Computed values

Crystal	Case	Theory	Remark	Result
amorphous In-Ga-Zn oxide (In:Ga:Zn = 1:3:2)	O atom (bonded to 1 In, 1 Ga and 1 Zn; 3.31 Å from the defect) at interstitial H (charge -1; as a hydroxyl; nearest metals Ga at 2.4 Å, Zn at 2.5 Å, Zn at 2.5 Å, Zn at 2.7 Å and Ga at 2.7 Å)	LAK on r2SCAN geometries	such values missed their lab check; a learned potential made the glass; metals trap two of the electrons, and in HSE06 such forms are almost never as stable as charge +1; includes a lasting rearrangement of the glass	quadrupole coupling C_Q of ¹⁷O 4.47 MHz
amorphous In-Zn oxide (In:Zn = 1:2)	O atom (bonded to 2 In and 1 Zn; 3.82 Å from the defect) at interstitial H (charge -1; as H on metal; nearest metals In at 1.9 Å, In at 1.9 Å, In at 3.1 Å, Zn at 3.1 Å and Zn at 3.2 Å)	HSE06 on r2SCAN geometries	such values missed their lab check; a learned potential made the glass; usually not the lowest form at this charge; the sign means little, as η is near 1	quadrupole coupling C_Q of ¹⁷O -5.05 MHz
amorphous multicomponent oxide with In, Ga and Zn cations in a mole ratio of 2:1:1	O atom (bonded to 2 In and 1 Ga; 2.61 Å from the defect) at an O vacancy (charge +2; the missing O was bonded to 2 In and 2 Zn; nearest metals Zn at 1.8 Å, Zn at 2.1 Å, In at 2.3 Å, In at 2.7 Å and Ga at 3.3 Å)	r2SCAN meta-GGA	such values missed their lab check; a learned potential made the glass; includes a lasting rearrangement of the glass	quadrupole coupling C_Q of ¹⁷O 5.82 MHz; field-gradient asymmetry η 0.68
a-InZnO (In:Zn = 2:1)	O atom (neighbours In at 2.08 Å (which has 6 O), In at 2.10 Å (5 O), In at 2.14 Å (5 O); 2.88 Å from the defect) at an O vacancy (charge 0; the missing O was bonded to 3 In; nearest metals In at 1.6 Å, In at 2.0 Å, In at 2.3 Å, In at 3.6 Å and In at 3.6 Å)	LAK on r2SCAN geometries	such values missed their lab check; a learned potential made the glass; it may ionize in a larger cell	quadrupole coupling C_Q of ¹⁷O 5.24 MHz; field-gradient asymmetry η 0.38
underdense amorphous InGaZnO₄ of density 4.75 g/cm³	O atom (bonded to 3 Ga at 1.89 to 1.92 Å), non-defective cell, melt-quench realization 8	r2SCAN meta-GGA	such values missed their lab check; a learned potential made the glass	quadrupole coupling C_Q of ¹⁷O 6.28 MHz; field-gradient asymmetry η 0.28
amorphous multicomponent oxide with In, Ga and Zn cations in a mole ratio of 2:2:1	O atom (bonded to 1 In and 2 Ga at 1.83 to 2.11 Å), non-defective cell, melt-quench realization 7	r2SCAN meta-GGA	such values missed their lab check; a learned potential made the glass	quadrupole coupling C_Q of ¹⁷O 5.92 MHz; field-gradient asymmetry η 0.18
amorphous multicomponent oxide with In, Ga and Zn cations in a mole ratio of 2:1:2	O atom (bonded to 2 In and 2 Zn; 3.10 Å from the defect) at an O vacancy holding one H (charge -1; as H on metal; the missing O was bonded to 1 In, 1 Ga and 1 Zn; nearest metals Ga at 1.9 Å, Zn at 1.9 Å, In at 2.2 Å, In at 3.5 Å and Ga at 3.5 Å)	HSE06 on r2SCAN geometries	such values missed their lab check; a learned potential made the glass; it may ionize in a larger cell; metals trap two of the electrons, and in HSE06 such forms are almost never as stable as charge +1	quadrupole coupling C_Q of ¹⁷O 3.57 MHz
a-InGaO (In:Ga = 3:1)	O atom (bonded to 2 In and 1 Ga at 1.82 to 2.18 Å), non-defective cell, melt-quench realization 3	HSE06 on r2SCAN geometries	such values missed their lab check; a learned potential made the glass	quadrupole coupling C_Q of ¹⁷O 4.35 MHz
amorphous multicomponent oxide with In, Ga and Zn cations in a mole ratio of 10:1:1	O atom (bonded to 2 In and 1 Ga; 3.10 Å from the defect) at an O vacancy holding one H (charge +1; as H on metal; the missing O was bonded to 3 In; nearest metals In at 1.8 Å, In at 2.2 Å, In at 2.3 Å, In at 3.2 Å and In at 3.6 Å)	r2SCAN meta-GGA	such values missed their lab check; a learned potential made the glass	quadrupole coupling C_Q of ¹⁷O 4.59 MHz; field-gradient asymmetry η 0.68
amorphous multicomponent oxide with In, Ga and Zn cations in a mole ratio of 5:1:3	O atom (bonded to 3 In; 2.99 Å from the defect) at interstitial H (charge -1; as H on metal; nearest metals Zn at 1.7 Å, In at 1.8 Å, Zn at 2.6 Å, Zn at 3.1 Å and Ga at 3.2 Å)	LAK on r2SCAN geometries	such values missed their lab check; a learned potential made the glass; usually not the lowest form at this charge	quadrupole coupling C_Q of ¹⁷O 4.61 MHz
a-InGaO (In:Ga = 1:2)	O atom (bonded to 3 Ga at 1.86 to 1.95 Å), non-defective cell, melt-quench realization 1	HSE06 on r2SCAN geometries	such values missed their lab check; a learned potential made the glass	quadrupole coupling C_Q of ¹⁷O 4.51 MHz
amorphous In-Ga-Zn oxide (In:Ga:Zn = 3:1:2)	O atom (bonded to 3 In and 1 Ga; 3.93 Å from the defect) at an O vacancy (charge +2; the missing O was bonded to 2 In and 1 Ga; nearest metals In at 2.2 Å, In at 2.5 Å, Ga at 3.0 Å, Ga at 3.1 Å and In at 3.3 Å)	LAK on r2SCAN geometries	such values missed their lab check; a learned potential made the glass; includes a lasting rearrangement of the glass	quadrupole coupling C_Q of ¹⁷O 2.94 MHz
amorphous multicomponent oxide with In, Ga and Zn cations in a mole ratio of 1:3:6	O atom (bonded to 1 Ga and 2 Zn; 2.94 Å from the defect) at an O vacancy (charge +2; the missing O was bonded to 2 Ga and 2 Zn; nearest metals Zn at 2.4 Å, Ga at 2.4 Å, Zn at 2.5 Å, Ga at 3.0 Å and Zn at 3.1 Å)	r2SCAN meta-GGA	such values missed their lab check; a learned potential made the glass	quadrupole coupling C_Q of ¹⁷O 5.74 MHz; field-gradient asymmetry η 0.33
amorphous In-Ga oxide (In:Ga = 1:5)	O atom (neighbours Ga at 1.86 Å (which has 5 O), Ga at 1.87 Å (4 O), Ga at 1.90 Å (5 O); 3.82 Å from the defect) at an O vacancy (charge 0; the missing O was bonded to 3 Ga; nearest metals Ga at 1.5 Å, Ga at 1.8 Å, Ga at 2.1 Å, Ga at 3.2 Å and Ga at 3.5 Å)	r2SCAN meta-GGA	such values missed their lab check; a learned potential made the glass	quadrupole coupling C_Q of ¹⁷O 5.09 MHz; field-gradient asymmetry η 0.53
non-crystalline In₂O₃	O atom (bonded to 4 In at 2.15 to 2.23 Å), non-defective cell, melt-quench realization 4	HSE06 on r2SCAN geometries	such values missed their lab check; a learned potential made the glass	quadrupole coupling C_Q of ¹⁷O -2.92 MHz
amorphous multicomponent oxide with In, Ga and Zn cations in a mole ratio of 1:1:4	O atom (bonded to 1 In and 3 Zn; 3.70 Å from the defect) at interstitial H (charge +1; as a hydroxyl; nearest metals Zn at 2.5 Å, Zn at 2.5 Å, Zn at 2.6 Å, Zn at 2.7 Å and Ga at 3.2 Å)	r2SCAN meta-GGA	such values missed their lab check; a learned potential made the glass	quadrupole coupling C_Q of ¹⁷O 1.57 MHz; field-gradient asymmetry η 0.19